Relaxed structures from a DFT study of the aqueous equilibrium [Ti(C5H7O2)(OH)3(H2O)] + C5H8O2 ⇌ [TiO(C5H7O2)2(H2O)] + 2 H2O; ligand, in any protonation state: acetylacetonate

They can include metastable forms and fragments. Learned potentials proposed many of the starting structures.

A dissolved species (10 C, 16 H, 6 O and 1 Ti atoms, singlet), relaxed in B3LYP-D4 in a continuum of water:
33
pbc="F F F"
Ti -0.673 0.598 0.761
C 3.33 2.264 1.022
C 2.229 1.287 1.302
O 1.079 1.572 0.798
C 2.463 0.138 2.073
C 1.466 -0.798 2.394
C 1.776 -1.988 3.251
O 0.25 -0.694 1.988
H 4.275 1.971 1.495
H 3.029 3.262 1.382
H 3.471 2.344 -0.069
H 3.466 -0.024 2.464
H 1.12 -1.976 4.137
H 2.825 -2.008 3.569
H 1.542 -2.906 2.688
C -1.737 1.922 -3.24
C -1.733 1.01 -2.051
O -1.082 1.426 -1.022
C -2.412 -0.219 -2.082
C -2.473 -1.1 -0.99
C -3.244 -2.382 -1.079
O -1.889 -0.868 0.132
H -2.148 2.901 -2.944
H -2.321 1.514 -4.074
H -0.698 2.093 -3.565
H -2.941 -0.491 -2.994
H -2.563 -3.226 -0.881
H -3.719 -2.513 -2.059
H -4.013 -2.396 -0.289
O -1.62 1.471 1.791
O 0.904 -0.862 -0.938
H 1.636 -0.291 -1.218
H 0.406 -1.03 -1.753

A dissolved species (10 C, 14 H, 5 O and 1 Ti atoms, singlet), relaxed in B3LYP-D4 in a continuum of water:
30
pbc="F F F"
Ti -0.402 -0.239 0.893
C -2.88 -2.128 -2.123
C -2.36 -0.995 -1.291
O -1.403 -1.284 -0.479
C -2.895 0.296 -1.41
C -2.424 1.39 -0.668
C -3.008 2.757 -0.848
O -1.474 1.291 0.197
H -3.237 -2.93 -1.456
H -2.052 -2.547 -2.718
H -3.692 -1.813 -2.789
H -3.701 0.461 -2.122
H -3.814 2.767 -1.592
H -2.209 3.451 -1.157
H -3.392 3.116 0.12
C 3.177 -2.652 0.46
C 2.391 -1.408 0.737
O 1.114 -1.505 0.602
C 3.028 -0.217 1.114
C 2.334 0.978 1.356
C 3.062 2.234 1.727
O 1.052 1.072 1.272
H 2.826 -3.458 1.125
H 2.981 -2.979 -0.575
H 4.255 -2.5 0.6
H 4.113 -0.215 1.205
H 4.148 2.083 1.774
H 2.828 3.018 0.99
H 2.694 2.588 2.704
O -1.062 -0.634 2.351

A dissolved species (10 C, 16 H, 6 O and 1 Ti atoms, singlet), relaxed in B3LYP-D4 in a continuum of water:
33
pbc="F F F"
Ti 0.8 0.803 0.2
C -1.671 2.358 -3.019
C -1.315 2.017 -1.604
O -0.146 1.512 -1.422
C -2.221 2.249 -0.556
C -1.934 1.979 0.792
C -2.935 2.281 1.866
O -0.82 1.471 1.184
H -1.609 1.447 -3.636
H -0.928 3.069 -3.417
H -2.676 2.79 -3.101
H -3.188 2.684 -0.8
H -3.856 2.719 1.463
H -3.173 1.35 2.407
H -2.484 2.972 2.597
C 1.623 -2.455 2.954
C 1.643 -1.726 1.645
O 1.11 -0.554 1.644
C 2.219 -2.307 0.505
C 2.287 -1.666 -0.743
C 2.931 -2.335 -1.918
O 1.814 -0.488 -0.953
H 2.097 -3.442 2.887
H 0.578 -2.569 3.287
H 2.14 -1.847 3.715
H 2.649 -3.303 0.596
H 3.745 -1.696 -2.299
H 2.189 -2.431 -2.728
H 3.328 -3.326 -1.665
O 1.926 1.964 0.524
O -1.051 -1.132 -0.361
H -1.157 -1.676 0.435
H -1.917 -0.711 -0.479

A dissolved species (10 C, 16 H, 6 O and 1 Ti atoms, singlet), relaxed in B3LYP-D4 in a continuum of water:
33
pbc="F F F"
Ti 0.735 0.812 0.221
C -1.689 2.412 -3.012
C -1.351 2.055 -1.597
O -0.197 1.516 -1.411
C -2.257 2.305 -0.554
C -1.994 2.003 0.792
C -3.002 2.306 1.859
O -0.897 1.462 1.189
H -2.68 2.874 -3.098
H -1.651 1.501 -3.633
H -0.924 3.102 -3.404
H -3.211 2.766 -0.801
H -2.547 2.974 2.608
H -3.909 2.77 1.453
H -3.266 1.37 2.379
C 1.6 -2.419 2.994
C 1.611 -1.698 1.681
O 1.058 -0.536 1.671
C 2.199 -2.276 0.545
C 2.255 -1.643 -0.707
C 2.914 -2.31 -1.877
O 1.759 -0.477 -0.928
H 2.099 -1.795 3.754
H 2.097 -3.395 2.935
H 0.556 -2.555 3.322
H 2.648 -3.263 0.644
H 3.715 -1.658 -2.261
H 2.175 -2.425 -2.688
H 3.329 -3.291 -1.616
O 1.852 1.981 0.547
O -1.131 -1.111 -0.323
H -0.805 -1.606 -1.09
H -1.089 -1.749 0.406

A dissolved species with 12 outer waters (10 C, 40 H, 18 O and 1 Ti atoms, singlet), relaxed in B3LYP-D4 in a continuum of water:
69
pbc="F F F"
Ti 0.077 0.42 0.7
C 4.006 2.267 0.759
C 2.977 1.212 1.018
O 1.831 1.379 0.447
C 3.279 0.092 1.81
C 2.413 -0.999 1.995
C 2.851 -2.21 2.755
O 1.221 -1.035 1.505
H 4.914 2.111 1.353
H 3.577 3.258 0.974
H 4.265 2.253 -0.313
H 4.271 0.037 2.257
H 2.134 -2.408 3.567
H 3.861 -2.096 3.168
H 2.825 -3.082 2.081
C -1.97 2.254 -2.664
C -1.672 1.188 -1.659
O -0.792 1.476 -0.759
C -2.342 -0.043 -1.69
C -2.176 -1.04 -0.717
C -2.983 -2.299 -0.757
O -1.344 -0.924 0.262
H -2.433 3.111 -2.149
H -2.646 1.896 -3.45
H -1.03 2.614 -3.107
H -3.069 -0.213 -2.481
H -2.302 -3.164 -0.751
H -3.634 -2.34 -1.638
H -3.594 -2.364 0.157
O -0.511 1.137 2.065
O 1.071 -0.838 -1.495
H 2.029 -1.054 -1.352
H 0.622 -1.698 -1.462
O -1.339 -4.774 1.622
H -1.701 -3.943 2.023
H -2.054 -5.115 1.064
O -3.271 1.454 2.29
H -3.488 2.132 1.608
H -2.297 1.337 2.223
O 0.293 5.168 -1.993
H -0.251 5.158 -2.795
H 0.852 4.351 -2.051
O 3.15 -4.133 -0.544
H 3.617 -4.457 0.241
H 2.211 -3.998 -0.248
O 0.612 -3.479 0.117
H 0.737 -2.669 0.649
H -0.057 -4.006 0.614
O 1.076 0.836 -3.644
H 1.032 0.16 -2.923
H 1.784 0.529 -4.23
O 3.687 -1.517 -1.162
H 3.582 -2.469 -0.907
H 4.01 -1.079 -0.359
O -2 -2.326 2.621
H -1.647 -1.862 1.834
H -2.914 -1.963 2.687
O -4.442 -0.984 2.584
H -4.066 -0.082 2.406
H -4.895 -1.233 1.765
O -1.082 4.136 0.186
H -0.87 3.211 -0.048
H -0.693 4.639 -0.567
O 1.869 2.934 -2.002
H 1.593 2.235 -2.64
H 1.825 2.49 -1.132
O -3.741 3.478 0.432
H -2.82 3.805 0.277
H -4.029 3.138 -0.428

A dissolved species with 12 outer waters (10 C, 40 H, 18 O and 1 Ti atoms, singlet), relaxed in B3LYP-D4 in a continuum of water:
69
pbc="F F F"
Ti 0.501 -0.301 0.031
C 4.572 1.222 0.131
C 3.447 0.293 0.458
O 2.28 0.64 0.027
C 3.66 -0.873 1.21
C 2.626 -1.729 1.62
C 2.903 -2.931 2.467
O 1.392 -1.532 1.3
H 5.54 0.831 0.466
H 4.384 2.196 0.612
H 4.591 1.398 -0.956
H 4.674 -1.097 1.534
H 2.254 -2.91 3.356
H 3.955 -2.99 2.77
H 2.635 -3.835 1.894
C -0.847 1.195 -3.805
C -0.822 0.277 -2.623
O 0.164 0.438 -1.802
C -1.807 -0.703 -2.447
C -1.804 -1.628 -1.388
C -2.851 -2.691 -1.287
O -0.916 -1.612 -0.457
H -0.817 2.238 -3.452
H -1.734 1.037 -4.429
H 0.062 1.031 -4.407
H -2.594 -0.782 -3.195
H -2.369 -3.665 -1.112
H -3.482 -2.735 -2.182
H -3.482 -2.479 -0.408
O -0.405 0.722 0.989
O 1.88 -1.988 -1.568
H 1.518 -1.849 -2.455
H 1.515 -2.861 -1.278
O 2.026 3.638 -3.167
H 1.132 3.682 -3.538
H 1.892 3.615 -2.183
O -2.722 -2.785 2.293
H -2.779 -1.806 2.148
H -2.919 -2.91 3.233
O 2.672 0.907 -3.283
H 1.929 0.604 -2.731
H 2.522 1.878 -3.327
O -4.342 1.067 -0.093
H -5.078 1.601 0.24
H -3.61 1.71 -0.263
O 1.836 3.448 -0.463
H 1.01 3.761 -0.03
H 1.913 2.494 -0.261
O -0.517 -4.302 1.671
H -1.288 -3.71 1.855
H -0.83 -5.191 1.893
O 0.838 -4.364 -0.712
H 1.519 -5.036 -0.563
H 0.335 -4.313 0.139
O -2.053 2.491 -0.511
H -1.478 1.828 -0.075
H -1.72 3.336 -0.146
O -2.986 1.977 3.781
H -3.007 1.188 3.184
H -3.008 1.614 4.679
O -0.44 2.715 2.88
H -1.323 2.548 3.283
H -0.336 1.964 2.25
O -2.862 -0.079 1.939
H -3.476 0.243 1.235
H -1.968 0.167 1.604
O -0.487 4.418 0.778
H -0.52 5.358 1.008
H -0.502 3.92 1.638

A dissolved species with 12 outer waters (10 C, 38 H, 17 O and 1 Ti atoms, singlet), relaxed in B3LYP-D4 in a continuum of water:
66
pbc="F F F"
Ti 0.006 1.904 -0.171
C -2.972 0.759 -3.084
C -2.313 1.66 -2.089
O -1.206 1.234 -1.587
C -2.873 2.9 -1.743
C -2.258 3.797 -0.862
C -2.866 5.13 -0.561
O -1.138 3.537 -0.269
H -3.163 -0.217 -2.612
H -2.278 0.582 -3.922
H -3.91 1.18 -3.465
H -3.812 3.193 -2.209
H -3.81 5.282 -1.098
H -2.152 5.924 -0.834
H -3.04 5.211 0.524
C 3.365 -0.416 -1.651
C 2.685 0.747 -1.003
O 1.394 0.711 -0.977
C 3.424 1.805 -0.456
C 2.831 2.918 0.156
C 3.654 4.039 0.707
O 1.553 3.045 0.274
H 3.151 -1.323 -1.065
H 2.943 -0.576 -2.656
H 4.45 -0.271 -1.717
H 4.509 1.766 -0.521
H 4.729 3.86 0.59
H 3.375 4.974 0.194
H 3.411 4.172 1.774
O -0.451 1.138 1.228
O -2.572 -4.046 1.162
H -3.045 -4.881 1.031
H -1.679 -4.287 1.518
O -3.003 -0.003 1.065
H -3.052 -0.639 1.82
H -2.128 0.431 1.163
O -2.413 -2.011 -0.746
H -2.644 -1.244 -0.167
H -2.472 -2.786 -0.143
O -3.08 -1.965 3.01
H -3.055 -2.732 2.399
H -2.182 -1.976 3.421
O -0.497 -2.221 4.009
H -0.344 -3.067 3.536
H 0.111 -1.594 3.549
O 3.5 -4.103 -0.692
H 4.328 -3.617 -0.819
H 2.974 -3.933 -1.513
O 0.207 -1.842 -1.391
H -0.766 -1.851 -1.186
H 0.503 -0.911 -1.353
O 1.54 -2.808 0.783
H 2.327 -3.243 0.379
H 1.021 -2.479 0.005
O 1.852 -3.51 -2.816
H 1.35 -4.266 -3.154
H 1.186 -2.933 -2.371
O -0.09 -4.378 2.234
H 0.562 -3.878 1.671
H 0.308 -5.244 2.405
O 1.26 -0.645 2.525
H 1.459 -1.359 1.878
H 0.683 -0.014 2.04
O 0.072 5.457 1.471
H -0.412 4.85 0.876
H 0.956 5.061 1.506

A dissolved species with 12 outer waters (10 C, 38 H, 17 O and 1 Ti atoms, singlet), relaxed in B3LYP-D4 in a continuum of water:
66
pbc="F F F"
Ti 1.095 -0.289 -1.372
C -1.693 -2.579 -3.738
C -1.138 -1.343 -3.105
O -0.012 -1.479 -2.491
C -1.813 -0.117 -3.178
C -1.33 1.059 -2.591
C -2.092 2.342 -2.683
O -0.217 1.104 -1.934
H -1.901 -3.318 -2.946
H -0.934 -3.02 -4.404
H -2.613 -2.377 -4.299
H -2.756 -0.075 -3.72
H -2.979 2.247 -3.32
H -1.432 3.134 -3.07
H -2.4 2.646 -1.669
C 4.748 -2.46 -2.153
C 3.914 -1.254 -1.86
O 2.64 -1.451 -1.792
C 4.494 0.009 -1.676
C 3.74 1.161 -1.416
C 4.389 2.497 -1.24
O 2.453 1.141 -1.314
H 4.572 -3.218 -1.372
H 4.422 -2.9 -3.11
H 5.817 -2.221 -2.201
H 5.576 0.1 -1.75
H 5.477 2.446 -1.366
H 3.96 3.206 -1.967
H 4.148 2.88 -0.235
O 0.67 -0.639 0.206
O 2.053 3.01 1.777
H 1.501 3.119 0.965
H 1.788 2.128 2.12
O -1.619 3.672 1.753
H -1.704 2.767 2.134
H -0.958 4.113 2.335
O -3.412 -2.918 3.757
H -2.902 -3.536 4.301
H -3.219 -2.022 4.135
O 0.511 4.767 3.216
H 1.142 4.138 2.779
H 0.52 4.523 4.154
O -2.617 -2.916 1.134
H -1.652 -3.124 1.109
H -2.885 -2.96 2.085
O -1.708 1.072 2.785
H -0.74 0.902 2.851
H -1.967 0.58 1.961
O 0.258 3.414 -0.283
H 0.086 2.629 -0.837
H -0.499 3.467 0.349
O 0.113 -3.246 0.957
H 0.368 -3.812 0.212
H 0.355 -2.334 0.672
O -4.064 -4.063 -0.895
H -3.542 -3.697 -0.141
H -3.801 -4.994 -0.947
O -2.962 -0.393 4.722
H -2.392 -0.386 5.506
H -2.481 0.155 4.049
O -2.179 -0.282 0.475
H -2.436 -1.207 0.705
H -1.223 -0.355 0.284
O 1.026 0.55 2.609
H 0.958 0.053 1.755
H 1.478 -0.045 3.226
